DFT results

1. TbCrTeO6 (space group P-31c): PBE+U volume 12.8 Å³/atom
2. ZrGeO4 (space group Cmmm): PBEsol density 5.663 g/cm³, mean distance to the nearest neighbour 1.942 Å, lattice constant a 6.537 Å, lattice constant b 6.679 Å, lattice constant c 3.060 Å, mean distance from the Zr site to its 6 nearest neighbours 2.077 Å